Simulation summary

BaMn2N2 in P21/m, #11
functional: r²SCAN
rigidity modulus: 34 GPa
Young's modulus (Y): 90 GPa

AuNbSbTe4 in Amm2, #38
functional: r2SCAN+rVV10
E_form: -0.25 eV per atom